First-principles data

| Compound | Case | Theory | Remark | Result |
|---|---|---|---|---|
| amorphous In-Ga-Zn oxide (In:Ga:Zn = 1:4:1) | Ga atom (bonded to 5 O; 3.39 Å from the defect) at an O vacancy (charge +2; the missing O was bonded to 2 Ga and 1 Zn; nearest metals Ga at 2.1 Å, Ga at 2.4 Å, Ga at 2.8 Å, Ga at 3.0 Å and Zn at 3.2 Å) | r2SCAN meta-GGA | not checked against measurements; a learned potential made the glass; without the cell's charged background, about 0.2 eV higher per unit of positive charge; with the core hole its sign may differ | Ga 1s binding energy shift in the initial-state approximation, relative to the Ga mean in the pristine film 0.15 eV; Ga 1s binding energy shift without final-state effects, relative to the same atom in the absence of the defect 0.10 eV |
| non-crystalline In-Ga oxide of metal composition In:Ga = 1:1 | Ga atom (bonded to 4 O; 3.96 Å from the defect) at an O vacancy (charge 0; the missing O was bonded to 1 In and 2 Ga; nearest metals In at 1.5 Å, Ga at 1.8 Å, Ga at 2.5 Å, Ga at 3.0 Å and Ga at 3.6 Å) | r2SCAN meta-GGA | not checked against measurements; a learned potential made the glass; with the core hole its sign may differ | Ga 1s binding energy shift in the initial-state approximation, relative to the Ga mean in the pristine film -0.43 eV; Ga 1s binding energy shift without final-state effects, relative to the same atom in the absence of the defect 0.06 eV |
| amorphous In-Ga oxide (In:Ga = 1:5) | Ga atom (bonded to 4 O and 1 H; to 4 O without the defect; 1.76 Å from the defect) at an O vacancy holding one H (charge +1; as H on metal; the missing O was bonded to 3 Ga; nearest metals Ga at 1.8 Å, Ga at 1.9 Å, Ga at 2.2 Å, Ga at 3.6 Å and Ga at 3.8 Å) | r2SCAN meta-GGA | not checked against measurements; a learned potential made the glass; without the cell's charged background, about 0.2 eV higher per unit of positive charge; with the core hole its sign may differ | Ga 1s binding energy shift in the initial-state approximation, relative to the Ga mean in the pristine film 0.33 eV; Ga 1s binding energy shift without final-state effects, relative to the same atom in the absence of the defect 0.31 eV |
| non-crystalline Ga-Zn oxide of metal composition Ga:Zn = 2:1 | Ga atom (bonded to 4 O; 2.75 Å from the defect) at interstitial H (charge -1; as a hydroxyl; nearest metals Ga at 2.4 Å, Zn at 2.5 Å, Ga at 2.7 Å, Zn at 2.8 Å and Ga at 2.9 Å) | r2SCAN meta-GGA | not checked against measurements; a learned potential made the glass; metals trap two of the electrons; includes a lasting rearrangement of the glass; without the cell's charged background, about 0.2 eV higher per unit of positive charge; with the core hole its sign may differ | Ga 1s binding energy shift in the initial-state approximation, relative to the Ga mean in the pristine film -0.08 eV; Ga 1s binding energy shift without final-state effects, relative to the same atom in the absence of the defect -0.04 eV |
| am-Ga₂O₃ | Ga atom (bonded to 4 O; 3.37 Å from the defect) at an O vacancy holding two H (charge +2; as one H on metal and a hydroxyl; the missing O was bonded to 3 Ga; nearest metals Ga at 1.7 Å, Ga at 2.1 Å, Ga at 2.9 Å, Ga at 3.3 Å and Ga at 3.4 Å) | r2SCAN meta-GGA | not checked against measurements; a learned potential made the glass; without the cell's charged background, about 0.2 eV higher per unit of positive charge; with the core hole its sign may differ | Ga 1s binding energy shift in the initial-state approximation, relative to the Ga mean in the pristine film 0.63 eV; Ga 1s binding energy shift without final-state effects, relative to the same atom in the absence of the defect 0.15 eV |
| amorphous In-Ga-Zn-O (In:Ga:Zn = 1:2:1) | Ga atom (bonded to 5 O; 3.70 Å from the defect) at an O vacancy holding one H (charge -1; as H on metal; the missing O was bonded to 1 In and 2 Zn; nearest metals Zn at 1.7 Å, Zn at 1.9 Å, In at 2.3 Å, Ga at 3.3 Å and Ga at 3.7 Å) | r2SCAN meta-GGA | not checked against measurements; a learned potential made the glass; metals trap two of the electrons, and in HSE06 such forms are almost never as stable as charge +1; without the cell's charged background, about 0.2 eV higher per unit of positive charge; with the core hole its sign may differ | Ga 1s binding energy shift in the initial-state approximation, relative to the Ga mean in the pristine film 0.41 eV; Ga 1s binding energy shift without final-state effects, relative to the same atom in the absence of the defect 0.06 eV |
| amorphous In-Ga-Zn-O (In:Ga:Zn = 1:3:6) | Ga atom (bonded to 4 O; 3.41 Å from the defect) at interstitial H (charge -1; as a hydroxyl; nearest metals Zn at 2.5 Å, Zn at 2.6 Å, In at 2.7 Å, In at 2.8 Å and In at 3.1 Å) | r2SCAN meta-GGA | not checked against measurements; a learned potential made the glass; metals trap two of the electrons, and in HSE06 such forms are almost never as stable as charge +1; without the cell's charged background, about 0.2 eV higher per unit of positive charge; with the core hole its sign may differ | Ga 1s binding energy shift in the initial-state approximation, relative to the Ga mean in the pristine film 0.28 eV; Ga 1s binding energy shift without final-state effects, relative to the same atom in the absence of the defect -0.07 eV |
| non-crystalline Ga-Zn oxide of metal composition Ga:Zn = 1:1 | Ga atom (bonded to 4 O; 3.69 Å from the defect) at an O vacancy (charge +2; the missing O was bonded to 1 Ga and 2 Zn; nearest metals Zn at 2.5 Å, Zn at 2.5 Å, Ga at 2.8 Å, Ga at 3.1 Å and Ga at 3.4 Å) | r2SCAN meta-GGA | not checked against measurements; a learned potential made the glass; includes a lasting rearrangement of the glass; without the cell's charged background, about 0.2 eV higher per unit of positive charge; with the core hole its sign may differ | Ga 1s binding energy shift in the initial-state approximation, relative to the Ga mean in the pristine film 0.31 eV; Ga 1s binding energy shift without final-state effects, relative to the same atom in the absence of the defect -0.12 eV |
| amorphous Ga-Zn oxide (Ga:Zn = 5:1) | Ga atom (bonded to 5 O; 3.21 Å from the defect) at an O vacancy (charge +2; the missing O was bonded to 2 Ga and 1 Zn; nearest metals Zn at 2.1 Å, Ga at 2.4 Å, Ga at 2.6 Å, Ga at 2.9 Å and Ga at 3.2 Å) | r2SCAN meta-GGA | not checked against measurements; a learned potential made the glass; without the cell's charged background, about 0.2 eV higher per unit of positive charge; with the core hole its sign may differ | Ga 1s binding energy shift in the initial-state approximation, relative to the Ga mean in the pristine film -0.26 eV; Ga 1s binding energy shift without final-state effects, relative to the same atom in the absence of the defect 0.04 eV |
| non-crystalline In-Ga oxide of metal composition In:Ga = 2:1 | Ga atom (neighbours O at 1.82, 1.87, 1.95, 2.12 and 2.19 Å; nearest metal In at 3.06 Å), melt-quench model no. 3, without defects | r2SCAN meta-GGA | not checked against measurements; a learned potential made the glass | Ga 1s binding energy shift in the initial-state approximation, relative to the Ga mean in the pristine film -0.01 eV |
| amorphous In-Ga oxide (In:Ga = 1:2) | Ga atom (bonded to 5 O; 3.41 Å from the defect) at an O vacancy with two H 3.5 and 4.1 Å away (charge 0; as two H on metals; the missing O was bonded to 1 In and 2 Ga; the metals nearest to the vacant site are Ga at 2.0 Å, In at 2.0 Å, Ga at 2.3 Å, In at 3.0 Å and In at 3.5 Å) | r2SCAN meta-GGA | not checked against measurements; a learned potential made the glass; with the core hole its sign may differ | Ga 1s binding energy shift in the initial-state approximation, relative to the Ga mean in the pristine film 0.07 eV; Ga 1s binding energy shift without final-state effects, relative to the same atom in the absence of the defect -0.02 eV |
| non-crystalline Ga-Zn oxide of metal composition Ga:Zn = 1:2 | Ga atom (bonded to 4 O; 3.30 Å from the defect) at interstitial H (charge -1; as a hydroxyl; nearest metals Zn at 2.4 Å, Zn at 2.4 Å, Zn at 2.7 Å, Zn at 2.9 Å and Ga at 3.3 Å) | r2SCAN meta-GGA | not checked against measurements; a learned potential made the glass; metals trap two of the electrons, and in HSE06 such forms are almost never as stable as charge +1; includes a lasting rearrangement of the glass; without the cell's charged background, about 0.2 eV higher per unit of positive charge; with the core hole its sign may differ | Ga 1s binding energy shift in the initial-state approximation, relative to the Ga mean in the pristine film -0.05 eV; Ga 1s binding energy shift without final-state effects, relative to the same atom in the absence of the defect -0.05 eV |